r2SCAN meta-GGA run on Zr-Fe-Ag compound Zr₂FeAg (space group P4/mmm) finished: maximum local spin magnetic moment μ_spin within a sphere = 1.94 μ_B
r2SCAN+rVV10 run on potassium silver uranium telluride (K₂Ag₂UTe₄) (space group C2/m) finished: maximum local spin magnetic moment μ_spin within a sphere = 2.26 μ_B
r2SCAN+U run on NiSn₃(PO₄)₄ (space group Pm) finished: maximum local spin magnetic moment μ_spin within a sphere = 1.74 μ_B
r2SCAN meta-GGA run on nickel vanadium telluride (NiV₂Te₄) (space group C2/m) finished: maximum local spin magnetic moment μ_spin within a sphere = 2.07 μ_B
r2SCAN+U run on magnesium tantalum tungsten oxide (Mg₂TaWO₆) (space group R3) finished: maximum local spin magnetic moment μ_spin within a sphere = 1.47 μ_B
r2SCAN+U run on Ni₅(PO₄)₄ (space group P1̄) finished: maximum local spin magnetic moment μ_spin within a sphere = 1.72 μ_B
r2SCAN+U run on zinc scandium chromium oxide (ZnScCrO₄) (space group Imma) finished: maximum local spin magnetic moment μ_spin within a sphere = 2.43 μ_B, energy by which the best altermagnetic configuration is favored over the best non-altermagnetic one = -2.6 meV per magnetic atom
r2SCAN meta-GGA run on V-Ru-Ir compound V₆RuIr₅ (space group P2/m) finished: maximum local spin magnetic moment μ_spin within a sphere = 0.86 μ_B, energy by which the best altermagnetic configuration is favored over the best non-altermagnetic one = -17 meV per magnetic atom
r2SCAN+U run on CeUCl6 (space group P-6) finished: maximum local spin magnetic moment μ_spin within a sphere = 2.77 μ_B
r2SCAN meta-GGA run on Ta-Mo-Fe compound Ta₄Mo₃Fe (space group Pmmm) finished: maximum local spin magnetic moment μ_spin within a sphere = 1.63 μ_B
r2SCAN+U+rVV10 run on MoN₂F₅ (space group Immm) finished: maximum local spin magnetic moment μ_spin within a sphere = 0.50 μ_B
r2SCAN meta-GGA run on Y-Fe-Ni compound Y₃Fe₂Ni₄ (space group C2/m) finished: maximum local spin magnetic moment μ_spin within a sphere = 2.85 μ_B
r2SCAN+U run on tetragonal BiFeO₃ finished: maximum local spin magnetic moment μ_spin within a sphere = 3.73 μ_B; vs experiment: BiFeO3 (R3c): ordered moment = 3.8 μB (for Fe, approximate)
r2SCAN+U run on La2ZnMnO6 (space group P21/c) finished: maximum local spin magnetic moment μ_spin within a sphere = 2.62 μ_B, energy by which the best altermagnetic configuration is favored over the best non-altermagnetic one = -1.3 meV per magnetic atom
r2SCAN+U run on Ba₃NiGe₂O₈ (space group P3̄m1) finished: maximum local spin magnetic moment μ_spin within a sphere = 1.75 μ_B
r2SCAN meta-GGA run on Mn5Rh (space group Amm2) finished: maximum local spin magnetic moment μ_spin within a sphere = 3.75 μ_B
r2SCAN+U run on Cs₂Fe₂P₃O₈F₇ (space group Aea2) finished: maximum local spin magnetic moment μ_spin within a sphere = 4.00 μ_B, average spin splitting in the highest 1 eV of occupied states = 0.003 eV, average spin splitting in the lowest 1 eV of unoccupied states = 0.002 eV, energy by which the best altermagnetic configuration is favored over the best non-altermagnetic one = -0.1 meV per magnetic atom
r2SCAN+U run on NiP₃O₉ (space group P1̄) finished: maximum local spin magnetic moment μ_spin within a sphere = 1.81 μ_B
r2SCAN meta-GGA run on hafnium chromium silicide (Hf₂Cr₃Si₄) (space group P2₁/c) finished: maximum local spin magnetic moment μ_spin within a sphere = 1.63 μ_B, energy by which the best altermagnetic configuration is favored over the best non-altermagnetic one = -33 meV per magnetic atom
r2SCAN+rVV10 run on potassium thallium uranium sulfide (K₂TlUS₄) (space group P2/m) finished: maximum local spin magnetic moment μ_spin within a sphere = 1.20 μ_B
r2SCAN meta-GGA run on Cu₁₀Mn₂Sb₄S₁₃ (space group I4̄2m) finished: maximum local spin magnetic moment μ_spin within a sphere = 4.05 μ_B, average spin splitting in the highest 1 eV of occupied states = 0.015 eV, average spin splitting in the lowest 1 eV of unoccupied states = 0.052 eV, energy by which the best altermagnetic configuration is favored over the best non-altermagnetic one = 8.2 meV per magnetic atom
r2SCAN meta-GGA run on cobalt iridium zinc germanide (CoIrZnGe) (space group F4̄3m) finished: maximum local spin magnetic moment μ_spin within a sphere = 1.30 μ_B
r2SCAN meta-GGA run on strontium rhodium oxide (Sr₂RhO₃) (space group Immm) finished: maximum local spin magnetic moment μ_spin within a sphere = 0.44 μ_B
r2SCAN meta-GGA run on Ti-Rh-Pt compound Ti₅RhPt₄ (space group P4/mmm) finished: maximum local spin magnetic moment μ_spin within a sphere = 0.62 μ_B